[r²SCAN] Zr5NbCN5 (space group P4/mmm), neutral N vacancy (next to 1 Nb and 5 Zr), 48-atom cell: DOS near E_F (about ±0.4 eV) = 0.300 states/eV per atom
[HSE] Al2 Ti3 Zn1 (space group P4/mmm): DOS near E_F (about ±0.4 eV) = 0.637 states/eV per atom
[r²SCAN] Au2 Cr1 Pd1 (space group P4/mmm), neutral V_Pd, 32-atom cell: DOS near E_F (about ±0.4 eV) = 0.583 states/eV per atom, spin polarization P close to the Fermi level = 72.42 %, total spin magnetic moment of the cell = 34.11 Bohr magnetons, largest atomic spin magnetic moment = 3.849 Bohr magnetons
[r²SCAN] Ag3 In1 Zn3 (space group P6₃/m), neutral V_Ag, 28-atom cell: DOS near E_F (about ±0.4 eV) = 0.256 states/eV per atom
[v2-sregTM] Fe1 Pt1 Sc2 (space group Fm3̄m), neutral V_Sc, 32-atom cell: DOS near E_F (about ±0.4 eV) = 0.552 states/eV per atom
[r²SCAN] enargite-type Cu₃SbS₄, Si_Sb, 1 in 4: DOS near E_F (about ±0.4 eV) = 0.309 states/eV per atom
[WC] In1 Pd2 Tm1 (space group Fm3̄m): DOS near E_F (about ±0.4 eV) = 1.487 states/eV per atom, spin polarization P close to the Fermi level = -66.77 %, largest atomic spin magnetic moment = 1.713 Bohr magnetons
[r²SCAN+rVV10] Ag1 Cu1 Sn1 Te3 (space group P2₁/m), neutral Hᵢ, 24-atom cell: DOS near E_F (about ±0.4 eV) = 0.351 states/eV per atom
[DFT-LDA] Ag6 Cu1 (space group I4/mmm), neutral Cu_Ag (site 2 of 3), 35-atom cell: DOS near E_F (about ±0.4 eV) = 0.276 states/eV per atom
[HSEsol] D024 TiPt₃ (space group P6₃/mmc), Ge_Ti (site 2 of 2), 1 in 12: DOS near E_F (about ±0.4 eV) = 0.252 states/eV per atom
[r²SCAN] Zr3N2 (space group R-3c), Pb substituting for Zr, 8.33% Pb: DOS near E_F (about ±0.4 eV) = 0.453 states/eV per atom
[r²SCAN] Fe1 S6 Ta3 (space group P6₃22) (remark: doubtful: the cell isn't fully relaxed): DOS near E_F (about ±0.4 eV) = 0.484 states/eV per atom, spin polarization P close to the Fermi level = -18.95 %, largest atomic spin magnetic moment = 3.177 Bohr magnetons
[GGA-PBEsol] Ge1 Ru6 Si5 (space group Pmmm), Ag_Ru (14-fold site), 1 in 12: DOS near E_F (about ±0.4 eV) = 0.345 states/eV per atom
[r²SCAN] Ag1 Au2 Mg2 (space group P4/mbm), neutral V_Au, 30-atom cell: DOS near E_F (about ±0.4 eV) = 0.298 states/eV per atom
[GGA-PBEsol] FeCoNi2B2 (space group Cm): DOS near E_F (about ±0.4 eV) = 0.928 states/eV per atom, spin polarization P close to the Fermi level = -40.99 %, largest atomic spin magnetic moment = 1.811 Bohr magnetons
[r²SCAN+SOC] Ga1 Ir2 Ni5 (space group Fmmm), Ge_Ga, 1 in 4: DOS near E_F (about ±0.4 eV) = 1.233 states/eV per atom
[HSE] Rh3Co (space group P63/mmc), Pt substituting for Rh, 1 in 18 (remark: doubtful: the cells may be in different spin or electronic states, so their differences needn't come from the stated change): DOS near E_F (about ±0.4 eV) = 0.612 states/eV per atom, spin polarization P close to the Fermi level = -17.31 %, total spin magnetic moment of the cell = 21.76 Bohr magnetons, largest atomic spin magnetic moment = 2.507 Bohr magnetons
[r²SCAN+rVV10] B1 CdO: DOS near E_F (about ±0.4 eV) = 0.181 states/eV per atom
[MVS] As4 Co6 Hf1 (space group P6̄m2), Bi_As (9-fold site), 1 in 12: DOS near E_F (about ±0.4 eV) = 0.655 states/eV per atom, spin polarization P close to the Fermi level = -22.67 %, total spin magnetic moment of the cell = 7.947 Bohr magnetons, largest atomic spin magnetic moment = 0.759 Bohr magnetons
[r²SCAN-L] L10 VRh: DOS near E_F (about ±0.4 eV) = 1.106 states/eV per atom
[vdW-DF2] La1 Mg4 Zn8 (space group C2/m), neutral V_Zn (site 2 of 4), 26-atom cell: DOS near E_F (about ±0.4 eV) = 0.376 states/eV per atom
[GGA-PBEsol] Ag2In (space group Pnma): DOS near E_F (about ±0.4 eV) = 0.284 states/eV per atom
[TASK] C5 Ti3 V2 (space group C2/m), neutral vanadium-on-Ti antisite defect (site 2 of 2), 30-atom cell: DOS near E_F (about ±0.4 eV) = 0.356 states/eV per atom
[GGA-PBEsol] Ni6In2SnSb (space group Pmm2), neutral In vacancy (site 1 of 2), 30-atom cell: DOS near E_F (about ±0.4 eV) = 0.711 states/eV per atom